Simulation summary

When the hcp Ru(0001) / Al-terminated Cmmm Al2Ti(001) junction (listed from the bottom up, matched at 15:4 surface cells, strained by up to 1.8%, each crystal's close-packed rows turned from the last one's by 13°) is calculated with LAK + Landauer transport (remark: the same calculation in r2SCAN missed its lab check on sharp joins of pure metals; an idealized interface), the specific resistance is 3.78 fΩ m², the mean electron reflection probability (incident from the lower Ru) is 89.3 %, the mean electron reflection probability (incident from the upper Al2Ti) is 47.0 % and the Landauer conductance per area is 0.1803 ×10¹⁵ S/m².
We ran rev-vdW-DF2 on the reaction Ta(C2H5)Br4* → TaBr4* + C2H5* on Al-terminated Al3Ta(110) (remark: this method missed its lab check; the barrier may be too low, as DFT didn't follow the whole path) and found that its activation barrier from the adsorbed reactant is 0.20 eV.
When the fcc Rh(111) / fcc Ir(111) junction (listed from the bottom up, strained by up to 0.6%, close-packed rows parallel) is calculated with r2SCAN meta-GGA (remark: an idealized interface), the interlayer spacing (between the lower Rh and the upper Ir) is 2.21 Å and the shortest Rh-Ir distance (between the lower Rh and the upper Ir) is 2.70 Å.
When V_O near the a-Al₂O₃/a-InGaZn₄O₇ interface (1.9 Å into the amorphous Al2O3 from interface 1) is calculated with TASK (remark: one site in one model; shallow levels aren't counted; a lower structure may be missing), the stable charge across the gap of amorphous InGaZn4O7 is 2 e.
When the reaction CuCl* → Cu* + Cl* on Al-terminated θ-CuAl2(001) precovered with 15.7 Al per nm² (1.46 nm² cell) is calculated with RPBE//rev-vdW-DF2 (remark: this method puts whole depositions too far uphill; the surface itself rearranges; an adsorbed state may be short-lived; it may split as it lands), the reaction energy (each species adsorbed separately) is -0.56 eV.
When interstitial tantalum (Taᵢ) in 4H-SiC in P6₃mc (4H polytype, charge 0, spin 1/2, about C3v symmetry, nucleus: C with 4 Si at 1.86 to 1.88 Å, 3.72 Å from the atom with the most spin, mean of 3 alike) is calculated with HSE06 hybrid DFT, the isotropic ¹³C hyperfine coupling a is 9.42 MHz, the axial ¹³C hyperfine coupling b (A∥ = a + 2b) is 0.57 MHz, the net spin on the atom (in its Voronoi cell) is 0.006 electrons, the net s spin on the atom (in its PAW sphere) is 0.001 electrons and the net p spin on the atom (in its PAW sphere) is 0.003 electrons.
We ran PBEsol on rescaled r2SCAN geometries on interstitial nitrogen (Nᵢ) in hexagonal Ru in P6₃/mmc (most stable site, N next to 6 Ru, N taken from N2 gas) (remark: the same calculation in r2SCAN missed its lab check on heats of solution) and found that its solution energy (without zero-point energy) is 1.58 eV and its solution energy (with zero-point energy from r2SCAN) is 1.60 eV.
When Al on Si's site in RhSi in Pnma is calculated with r2SCAN meta-GGA, the relaxation volume (192-site supercell) is 1.7 Å³, the distance from the defect atom to the nearest Rh atom is 2.46 Å and the Bader charge of the Al defect atom is 2.06 e.
We ran PBE0-D3(BJ)//ωB97X-D3(BJ) on the gas-phase dissociation SiMe2Br → SiMeBr + CH3 (remark: not checked against measurements) and found that its bond dissociation energy at 0 K is 2.53 eV.
We ran ωB97M-V/SMD//B3LYP-D4 on the aqueous cleavage of the Si-O bond of SiF3-OSi(OH)3 (a cluster model of SiO2) by water (helped by H3PO4) (3 further explicit waters, etchant at 1 mol/L, associative path) (remark: this method missed its lab check; in ωB97M-V/SMD it lies below a neighboring minimum, so is no barrier from that side) and found that its Gibbs energy of the third transition state relative to the separated reactants (2 H transfers, 25 °C) is 18.7 kJ/mol.
When atomic chlorine occupying a subsurface interstice of nickel/silicon-terminated NiSi(111) (axes b < a < c, 1.3 Cl atoms/nm², most stable site 2.15 to 4.3 Å deep) is calculated with RPBE on rescaled rev-vdW-DF2 geometries (remark: the same calculation in rev-vdW-DF2 missed its lab check on pure metals; a whole plane shifted sideways, so it may depend on the slab's size; metastable, as a structure with a displaced host atom lies over 1 eV lower), the absorption energy (Cl taken from gaseous HCl minus ½ H2, negative if exothermic) is 5.68 eV and the energy relative to Cl on the surface is 6.93 eV.
We ran harmonic transition-state theory on RPBE//rev-vdW-DF2 on the reaction Al(CH3CH(CH2)CH3)(EtCp)* → Al(CH3CH(CH2)CH3)* + (EtCp)* on Al/Ir-terminated IrAl(110) and found that its log10 of the forward rate constant in s⁻¹ (200 °C) is 12.0, its log10 of the forward rate constant in s⁻¹ (300 °C) is 12.3, its log10 of the forward rate constant in s⁻¹ (400 °C) is 12.5 and its log10 of the backward rate constant in s⁻¹ (300 °C, per site at unit coverages) is 7.8.
We ran r2SCAN on r2SCAN+rVV10 geometries on the reaction Hf-O + H2O → Hf-OH + H-O of one molecule with one Hf-O bond in non-crystalline HfSiO₄ (at one 2.01 Å bond picked for a low transition state, with the attacked Hf bonded to 6 O, and the leaving O to 1 Si and 1 Hf at an angle of 103° to the bond) (remark: the same calculation in r2SCAN+rVV10 missed its lab check on reaction energies; a learned potential made the glass; other bonds change too; the search is unsure in glasses with a metal; the attacked bond doesn't fully break) and found that its reaction energy (from the free gas and the empty glass, negative if favourable) is -1.25 eV.
We ran rev-vdW-DF2 on an ordered monolayer of the carboxylic acid C19H38O2 (R-COOH → RCOO* + H*, R = octadecyl, H* on a surface anion) on TiO₂(101) (anatase, clean surface) (3.45 molecules per nm², 2 per cell) (remark: not checked against measurements) and found that its reaction energy per molecule (from the uncoated surface and the gas, negative if favourable) is -2.71 eV and its reaction energy per area (from the uncoated surface and the gas, negative if favourable) is -9.3 eV/nm².
We ran DLPNO-CCSD(T)/CBS//B3LYP-D4 plus ωB97M-V/SMD solvation on the reaction SiF(GeH₃)₃ + H₂O → SiF(OH)(GeH₃)₂ + GeH₄ in aqueous solution (undissociated molecules at 1 mol/L in pure water, no explicit solvent) (remark: checked against only a few measurements) and found that its Gibbs energy of reaction at 25 °C is -82.4 kJ/mol.
When the gas-phase proton-transfer reaction RhCl₃ + HCOOH → Rh(HCOO)Cl₂ + HCl is calculated with ωB97M-V//ωB97X-D3(BJ) (remark: this method missed its lab check on activation energies; the saddle lies below the separated products; a ground state's spin is unsure), the activation enthalpy at 298 K (from separated reactants, triplet path) is -14.2 kJ/mol.